DFT results

With DFT-r2SCAN, we obtain for a nanosheet of ReOF$_{2}$ in C2/m, no. 12 (number of layers: 1) a density of states within about 0.2 eV of the Fermi level of 0.178 states/eV per atom.
With HSE12, we obtain for a film, in (100) orientation, of Ag$_{5}$Al$_{3}$ intermetallic (film thickness ca. 9 Å, Miller indices {103} in the underlying tetragonal lattice, Au substitution at the outermost Ag positions) a density of states within about 0.2 eV of the Fermi level of 0.232 states/eV per atom.
With rVV10, we obtain for Mo$_{2}$TiS$_{5}$Se in Cm, no. 8 a density of states within about 0.2 eV of the Fermi level of 0.444 states/eV per atom.
Calculations on the (001) surface of rock-salt YS in Fm-3m (10.9 Å film) with DFT-HSE06 yield a density of states within about 0.2 eV of the Fermi level of 0.440 states/eV per atom.
With r2SCAN+SOC, we obtain for TaPt intermetallic in P4/mmm, no. 123 a density of states within about 0.2 eV of the Fermi level of 0.498 states/eV per atom and a mean Fermi velocity of 6.726 10⁵ m/s.
Calculations on a (110) slab of Ti$_{2}$Ru$_{5}$Al$_{3}$ intermetallic in P2/m, no. 10 (slab thickness = 8.3 Å) with DFT-PBEsol yield a density of states within about 0.2 eV of the Fermi level of 0.738 states/eV per atom.
With DFT-r2SCAN, we obtain for a film, in (100) orientation, of YPd$_{2}$Au$_{8}$ intermetallic (around 7 Å in thickness, indices relative to the ordered structure's axes, outermost Au exchanged for Li) (remark: doubtful) a density of states within about 0.2 eV of the Fermi level of 0.399 states/eV per atom.
Calculations on a (10$\bar{1}$1) slab of Co$_{2}$AgSn$_{4}$ intermetallic in R$\bar{3}$m, no. 166 (slab thickness = 3.6 Å) with r2SCAN+rVV10 (remark: doubtful) yield a density of states within about 0.2 eV of the Fermi level of 0.726 states/eV per atom.
Calculations on a (100) slab of FePd$_{3}$Cu intermetallic in Cmcm, no. 63 (slab thickness = 5.8 Å) with DFT (LDA) yield a density of states within about 0.2 eV of the Fermi level of 0.841 states/eV per atom, a spin polarisation near the Fermi level of -69.52 % and a largest spin moment on one atom of 3.409 μB.
Calculations on the (100) surface of RhNiP in P4/nmm (8.7 Å film) with r2SCAN+rVV10 yield a density of states within about 0.2 eV of the Fermi level of 0.399 states/eV per atom.
With optPBE-vdW, we obtain for the (010) surface of YbPd2Si in Pnma (10.3 Å film) a density of states within about 0.2 eV of the Fermi level of 0.506 states/eV per atom.
Calculations on the (010) surface of LaCo2Ga5 in Immm (17.1 Å film) with HSE03 yield a density of states within about 0.2 eV of the Fermi level of 0.396 states/eV per atom.